Simulation summary

We ran r2SCAN on an O atom (bonded to 2 In and 1 Ga at 1.84 to 2.17 Å) in a-InGaZnO₄ model prepared by cooling at 270 K/ps (quenched sample no. 1, free of defects) (remark: such values missed their lab check; a learned potential made the glass) and found that its ¹⁷O C_Q is 6.17 MHz and its EFG asymmetry parameter η is 0.34.